HfZr4Zn5 (space group P4/mmm), Mo substituting for Hf, 1 in 4
functional: vdW-DF2
remark: doubtful: it includes the strain energy of another functional's geometry
substitution energy: 1.49 eV

monoclinic Mn$_{2}$TiS$_{4}$ (space group Cm)
functional: DFT-r2SCAN
remark: doubtful; without LO-TO splitting
maximum zone-center phonon frequency (no LO-TO splitting): 343 1/cm